First-principles data

When a Zn atom (bonded to 4 O; 3.60 Å from the defect) at an O vacancy (charge +2; the missing O was bonded to 1 In and 2 Ga; nearest metals Ga at 1.9 Å, Ga at 2.0 Å, In at 2.4 Å, Ga at 3.3 Å and Ga at 3.5 Å) in a-InGaZnO₄ at a low density of 4.75 g/cm³ is calculated with LAK on r2SCAN geometries (remark: such values missed their lab check; a learned potential made the glass; the sign means little, as η is near 1), the ⁶⁷Zn C_Q is -26.3 MHz.